O5 Ta1 V1 (P4/nmm, No. 129), Sn_V defect, 1 in 4 / DFT-PBEsol / net spin moment of the cell 0.927 μB / largest spin moment on one atom 0.069 μB
SrO2 (Cmcm), Bi substituting for Sr, 1 in 12 / MS-PBEl / net spin moment of the cell 1 μB / largest spin moment on one atom 0.324 μB
Zn2Cr3GaSe8 (R-3m), neutral Zn vacancy, 28-atom cell / DFT (LDA) (remark: not the ground state; doubtful: the moment doesn't fit the electron count, so bands are partly filled on this k-mesh) / net spin moment of the cell 16.25 μB / largest spin moment on one atom 3.218 μB
gittinsite (CaZrSi2O7), B_Si defect, 1 in 6 / DFT-PBEsol / net spin moment of the cell 1 μB / largest spin moment on one atom 0.380 μB
Mg3Cd2Zn3O8 (Pm), neutral Cd vacancy (site 2 of 2), 32-atom cell / HLE16 / net spin moment of the cell 2 μB / largest spin moment on one atom 0.679 μB
Ba4 Co1 O8 Ta1 (Cmmm, No. 65), K_Ba defect (site 2 of 2), 1 in 12 / hybrid DFT (HSE06) (remark: doubtful: the run may have ended in a false, metastable or unconverged electronic or spin state) / net spin moment of the cell 9 μB / largest spin moment on one atom 3.118 μB
layered hexagonal MgMoN2, Sr_Mo defect, 1 in 8 / mTASK (remark: doubtful) / net spin moment of the cell 2.318 μB / largest spin moment on one atom 0.621 μB
F6 Fe1 Ga1 Rb1 (P312, No. 149), neutral O_i defect, 27-atom cell / DFT (r2SCAN) / net spin moment of the cell 14 μB / largest spin moment on one atom 3.910 μB
Pb7 S3 Se1 Te3 (Cm, No. 8), neutral Pb_S defect (site 3 of 3), 42-atom cell / DFT (r2SCAN) / net spin moment of the cell 2 μB / largest spin moment on one atom 0.493 μB
NiAs-type baria (P6_3/mmc, No. 194), Lu_Ba defect, 4.17% Lu / vdW-DF-cx (remark: doubtful) / net spin moment of the cell 0.247 μB / largest spin moment on one atom 0.016 μB
MgO (magnesium monoxide) (Fm-3m, No. 225), Nb_Mg defect, 12.5% Nb / r2SCAN+rVV10 / net spin moment of the cell 3 μB / largest spin moment on one atom 2.093 μB
stannite-type Cu2HgGeS4, Ta_Ge defect, 1 in 4 / DFT-PBEsol (remark: doubtful) / net spin moment of the cell 0.333 μB / largest spin moment on one atom 0.137 μB
NaC4N3 (NaTCM) (P-1, No. 2), O_N defect (site 1 of 3), 1 in 18 / DFT-PBEsol / net spin moment of the cell 1 μB / largest spin moment on one atom 0.187 μB
isokite (CaMgPO4F), neutral V_F defect, 32-atom cell / DFT (r2SCAN) / net spin moment of the cell 1 μB / largest spin moment on one atom 0.055 μB
Au1 O1 Sc1 Se1 (P2_1, No. 4), neutral V_Sc defect (site 2 of 2), 32-atom cell / r2SCAN+D3(BJ)-ATM (remark: doubtful) / net spin moment of the cell 0.333 μB / largest spin moment on one atom 0.078 μB
SnSiO4 (Cmmm), Bi substituting for Si, 1 in 4 / DFT (r2SCAN) (remark: doubtful) / net spin moment of the cell 0.375 μB / largest spin moment on one atom 0.050 μB
wadsleyite (Mg2SiO4) (Imma), In substituting for Si, 1 in 4 / DFT-PBEsol / net spin moment of the cell 1 μB / largest spin moment on one atom 0.390 μB
Ag1 Cr1 S4 Ti1 (I2_12_12_1, No. 24), neutral Ag_Cr defect, 28-atom cell / DFT (LDA) (remark: doubtful: the moment doesn't fit the electron count, so bands are partly filled on this k-mesh) / net spin moment of the cell 8.36 μB / largest spin moment on one atom 3.012 μB
BaCO3 (barium carbonate) (Imm2, No. 44), N_O defect (4-fold site), 1 in 18 / DFT-PBEsol / net spin moment of the cell 1 μB / largest spin moment on one atom 0.518 μB
Co3 Cu5 Ru2 (P-6m2, No. 187), Pt_Ru defect, 25% Pt / DFT-PBEsol (remark: doubtful) / net spin moment of the cell 7.779 μB
LiV3O8 (lithium trivanadate) (P2_1/m, No. 11), Ge_V defect (5-fold site), 1 in 12 / DFT (r2SCAN) / net spin moment of the cell 1 μB / largest spin moment on one atom 0.795 μB
Hg1 I2 Mg1 (P6_3/mmc, No. 194), neutral V_I defect, 32-atom cell / DFT-PBEsol (remark: doubtful: the moment doesn't fit the electron count, so bands are partly filled on this k-mesh) / net spin moment of the cell 0.778 μB / largest spin moment on one atom 0.061 μB
Cl6 K2 Sb1 Tl1 (R3, No. 146), neutral V_K defect (site 1 of 2), 30-atom cell / r2SCAN+D3(BJ) (remark: doubtful: the moment doesn't fit the electron count, so bands are partly filled on this k-mesh) / net spin moment of the cell 0.778 μB / largest spin moment on one atom 0.156 μB
α-cristobalite germanium(IV) oxide (P4_12_12, No. 92), Li_Ge defect, 1 in 8 / DFT-PBEsol / net spin moment of the cell 1 μB / largest spin moment on one atom 0.364 μB